{"compound": "La₂ScMgO", "space_group": "P4/mmm", "method": "r2SCAN meta-GGA", "resistivity × MFP, worst axis [×10⁻¹⁶ Ω m²]": 17.8}
{"compound": "Ru2ZnAl3", "space_group": "P4/mmm", "method": "r2SCAN meta-GGA", "resistivity × MFP, worst axis [×10⁻¹⁶ Ω m²]": 22.4}
{"compound": "Hf₂Ni₃As₃", "space_group": "Pnma", "method": "r2SCAN meta-GGA", "resistivity × MFP, worst axis [×10⁻¹⁶ Ω m²]": 28.5}
{"compound": "Pt₂TiAl", "space_group": "Pmmn", "method": "r2SCAN meta-GGA", "resistivity × MFP, worst axis [×10⁻¹⁶ Ω m²]": 22.2}
{"compound": "LaCu₆Ge₂", "space_group": "P4/mmm", "method": "r2SCAN meta-GGA", "resistivity × MFP, worst axis [×10⁻¹⁶ Ω m²]": 13.6}
{"compound": "Ca₂HfNbN₄", "space_group": "P2/m", "method": "r2SCAN meta-GGA", "resistivity × MFP, worst axis [×10⁻¹⁶ Ω m²]": 21.6}
{"compound": "Hf₄AlC₂P", "space_group": "P6̄m2", "method": "r2SCAN meta-GGA", "resistivity × MFP, worst axis [×10⁻¹⁶ Ω m²]": 92.2}
{"compound": "SrPd₂P₂", "space_group": "P4/mmm", "method": "r2SCAN meta-GGA", "resistivity × MFP, worst axis [×10⁻¹⁶ Ω m²]": 18.9}
{"compound": "Nb4AuGeC2", "space_group": "P-6m2", "method": "r2SCAN meta-GGA", "resistivity × MFP, worst axis [×10⁻¹⁶ Ω m²]": 20.7}
{"compound": "Ti4Ta2Nb", "space_group": "P-1", "method": "r2SCAN meta-GGA", "resistivity × MFP, worst axis [×10⁻¹⁶ Ω m²]": 14.5}
{"compound": "Sr₂MgRh₄P₃", "space_group": "P4̄m2", "method": "r2SCAN meta-GGA", "resistivity × MFP, worst axis [×10⁻¹⁶ Ω m²]": 22.0}
{"compound": "Ca₂Cu₃AuSn₄", "space_group": "P4̄m2", "method": "r2SCAN meta-GGA", "resistivity × MFP, worst axis [×10⁻¹⁶ Ω m²]": 17.6}
{"compound": "Ba₆RhCuAu₂", "space_group": "R3", "method": "r2SCAN meta-GGA", "resistivity × MFP, worst axis [×10⁻¹⁶ Ω m²]": 64.6}
{"compound": "La₂Ni₄ZnGe₃", "space_group": "P4̄m2", "method": "r2SCAN meta-GGA", "resistivity × MFP, worst axis [×10⁻¹⁶ Ω m²]": 25.5}
{"compound": "Ca₂Ni₄Sn₃Ge", "space_group": "P4̄m2", "method": "r2SCAN meta-GGA", "resistivity × MFP, worst axis [×10⁻¹⁶ Ω m²]": 29.4}
{"compound": "HfZrTiNi₂Pd₂As₄", "space_group": "Pm", "method": "r2SCAN meta-GGA", "resistivity × MFP, worst axis [×10⁻¹⁶ Ω m²]": 179}
{"compound": "SrSb₃Se₆", "space_group": "P2₁/m", "method": "r2SCAN+rVV10", "resistivity × MFP, worst axis [×10⁻¹⁶ Ω m²]": 234}
{"compound": "SrLa3Ge8", "space_group": "P-4m2", "method": "r2SCAN meta-GGA", "resistivity × MFP, worst axis [×10⁻¹⁶ Ω m²]": 23.7}
{"compound": "D019 Mg₀.₂₅Cd₀.₇₅", "method": "r2SCAN meta-GGA", "resistivity × MFP, worst axis [×10⁻¹⁶ Ω m²]": 13.4}
{"compound": "Ca₃PdZn₂", "space_group": "Pnma", "method": "r2SCAN meta-GGA", "resistivity × MFP, worst axis [×10⁻¹⁶ Ω m²]": 28.8}
{"compound": "Y₂Ir₅P₂", "space_group": "P4/mmm", "method": "r2SCAN meta-GGA", "resistivity × MFP, worst axis [×10⁻¹⁶ Ω m²]": 35.3}
{"compound": "Zr₅ZnAs₃", "space_group": "P6₃/mcm", "method": "r2SCAN meta-GGA", "resistivity × MFP, worst axis [×10⁻¹⁶ Ω m²]": 28.5}
{"compound": "Ta₂Mo", "space_group": "P4/mmm", "method": "r2SCAN meta-GGA", "resistivity × MFP, worst axis [×10⁻¹⁶ Ω m²]": 14.4}
{"compound": "Pt₁₂In₃Ge", "space_group": "P4/mmm", "method": "r2SCAN meta-GGA", "resistivity × MFP, worst axis [×10⁻¹⁶ Ω m²]": 18.0}